Relaxed structures from a DFT study of the etch step *NH + HCl(g) → Cl (on 1 Ga) + *NH-H (HCl splitting its H-Cl bond; once the site has reacted with 1 HCl) on bare GaN(10-10)

They can include metastable forms, forms that only their symmetry keeps from distorting, and reference structures, such as a clean host or a free molecule. Many lattices were held, and may come from another functional. Learned potentials proposed many of the starting structures, and made any amorphous part.

A slab (2 Cl, 48 Ga, 2 H and 48 N atoms), relaxed in r2SCAN+rVV10 with the first 48 atoms held:
100
Lattice="10.8451 0 0 -4.9375 9.0948 0 0 0 25" pbc="T T F"
N 8.517 0.959 6
N 0.464 2.475 6
N 3.256 3.991 6
N 6.048 5.507 6
N -2.005 7.022 6
N 0.787 8.538 6
Ga 1.319 0.9 6.248
Ga 4.111 2.416 6.248
Ga 6.903 3.932 6.249
Ga -1.15 5.448 6.248
Ga 1.642 6.963 6.248
Ga 4.434 8.479 6.248
Ga 6.825 0.746 6.797
Ga -1.228 2.262 6.797
Ga 1.564 3.777 6.797
Ga 4.356 5.293 6.797
Ga -3.697 6.809 6.797
Ga -0.904 8.325 6.797
N 3.105 0.939 6.881
N 5.897 2.455 6.882
N -2.155 3.97 6.882
N 0.637 5.486 6.881
N 3.429 7.002 6.881
N -4.624 8.518 6.881
N 7.118 0.207 8.729
N -0.935 1.723 8.729
N 1.857 3.238 8.729
N 4.649 4.754 8.729
N -3.404 6.27 8.729
N -0.612 7.786 8.729
Ga -0.011 0.02 8.779
Ga 2.781 1.536 8.779
Ga 5.574 3.052 8.779
Ga -2.48 4.567 8.779
Ga 0.313 6.083 8.779
Ga 3.105 7.599 8.779
N 1.699 0.199 9.649
Ga 8.215 1.515 9.622
N 4.491 1.715 9.649
Ga 0.163 3.03 9.622
N 7.283 3.232 9.65
Ga 2.955 4.546 9.622
N -0.77 4.747 9.649
Ga 5.747 6.062 9.622
N 2.023 6.262 9.649
Ga -2.306 7.577 9.622
N 4.815 7.778 9.649
Ga 0.486 9.093 9.622
Ga 1.394 0.761 11.496
N 8.519 0.954 11.483
Ga 4.189 2.274 11.507
N 0.465 2.474 11.48
Ga 6.975 3.79 11.512
N 3.257 3.988 11.483
Ga -1.073 5.303 11.511
N 6.052 5.511 11.484
Ga 1.719 6.827 11.511
N -2.003 7.019 11.475
Ga 4.512 8.331 11.506
N 0.779 8.538 11.486
Ga 6.805 0.775 12.356
N 3.085 0.954 12.401
Ga -1.248 2.299 12.351
N 5.878 2.479 12.414
Ga 1.541 3.819 12.352
N 8.669 3.996 12.402
Ga 4.344 5.326 12.356
N 0.623 5.519 12.403
Ga -3.691 6.832 12.381
N 3.417 7.03 12.413
Ga -0.929 8.333 12.383
N -4.625 8.542 12.4
N -0.919 1.692 14.241
N 1.873 3.209 14.24
N -3.384 6.268 14.25
N 7.129 0.181 14.258
Ga 2.838 1.531 14.266
Ga -2.469 4.548 14.337
N 4.664 4.73 14.257
Ga 0.322 6.062 14.34
N -0.622 7.768 14.253
Ga 5.869 9.063 14.265
Ga 5.588 3.018 14.352
Ga 3.12 7.565 14.352
Ga 5.338 0.128 14.897
Ga 8.137 1.663 14.884
Ga 0.088 3.168 14.908
Ga 2.874 4.692 14.884
Ga 5.685 6.203 14.896
N 1.705 0.188 15.08
N 7.282 3.237 15.146
N -0.772 4.749 15.116
N 2.018 6.266 15.149
N 4.48 1.714 15.16
Ga -2.303 7.568 15.185
N 4.821 7.786 15.157
H 1.574 0.426 16.062
Cl -2.143 7.248 17.338
Cl 0.35 2.711 17.59
H 0.933 1.61 17.913

A slab (2 Cl, 48 Ga, 2 H and 48 N atoms), relaxed in r2SCAN+rVV10 with the first 48 atoms held:
100
Lattice="10.8451 0 0 -4.9375 9.0948 0 0 0 25" pbc="T T F"
N 8.517 0.959 6
N 0.464 2.475 6
N 3.256 3.991 6
N 6.048 5.507 6
N -2.005 7.022 6
N 0.787 8.538 6
Ga 1.319 0.9 6.248
Ga 4.111 2.416 6.248
Ga 6.903 3.932 6.249
Ga -1.15 5.448 6.248
Ga 1.642 6.963 6.248
Ga 4.434 8.479 6.248
Ga 6.825 0.746 6.797
Ga -1.228 2.262 6.797
Ga 1.564 3.777 6.797
Ga 4.356 5.293 6.797
Ga -3.697 6.809 6.797
Ga -0.904 8.325 6.797
N 3.105 0.939 6.881
N 5.897 2.455 6.882
N -2.155 3.97 6.882
N 0.637 5.486 6.881
N 3.429 7.002 6.881
N -4.624 8.518 6.881
N 7.118 0.207 8.729
N -0.935 1.723 8.729
N 1.857 3.238 8.729
N 4.649 4.754 8.729
N -3.404 6.27 8.729
N -0.612 7.786 8.729
Ga -0.011 0.02 8.779
Ga 2.781 1.536 8.779
Ga 5.574 3.052 8.779
Ga -2.48 4.567 8.779
Ga 0.313 6.083 8.779
Ga 3.105 7.599 8.779
N 1.699 0.199 9.649
Ga 8.215 1.515 9.622
N 4.491 1.715 9.649
Ga 0.163 3.03 9.622
N 7.283 3.232 9.65
Ga 2.955 4.546 9.622
N -0.77 4.747 9.649
Ga 5.747 6.062 9.622
N 2.023 6.262 9.649
Ga -2.306 7.577 9.622
N 4.815 7.778 9.649
Ga 0.486 9.093 9.622
Ga 1.395 0.76 11.497
N 8.519 0.953 11.482
Ga 4.19 2.274 11.508
N 0.465 2.474 11.48
Ga 6.977 3.789 11.512
N 3.258 3.988 11.483
Ga -1.072 5.303 11.511
N 6.053 5.511 11.485
Ga 1.72 6.827 11.512
N -2.003 7.018 11.475
Ga 4.513 8.331 11.507
N 0.78 8.538 11.486
Ga 6.806 0.774 12.357
N 3.086 0.953 12.402
Ga -1.248 2.299 12.351
N 5.879 2.478 12.414
Ga 1.541 3.818 12.352
N 8.67 3.996 12.403
Ga 4.345 5.326 12.356
N 0.624 5.519 12.404
Ga -3.69 6.832 12.382
N 3.418 7.03 12.414
Ga -0.929 8.332 12.382
N -4.625 8.542 12.402
N -0.919 1.691 14.24
N 1.873 3.207 14.242
N 7.13 0.18 14.258
Ga 2.838 1.528 14.268
Ga -2.468 4.547 14.339
N 4.665 4.728 14.257
Ga 0.323 6.061 14.342
N -3.385 6.266 14.25
N -0.621 7.766 14.252
Ga 5.869 9.062 14.268
Ga 5.59 3.016 14.353
Ga 3.121 7.564 14.353
Ga 5.338 0.127 14.896
Ga 8.138 1.662 14.885
Ga 0.087 3.167 14.907
Ga 2.874 4.69 14.885
Ga 5.685 6.201 14.897
N 1.705 0.187 15.083
N 7.282 3.236 15.147
N -0.771 4.748 15.116
N 2.019 6.264 15.15
N 4.48 1.712 15.16
Ga -2.303 7.567 15.186
N 4.822 7.784 15.16
H 1.577 0.426 16.065
Cl -2.137 7.247 17.337
Cl 0.282 2.701 17.6
H 0.85 1.595 17.937
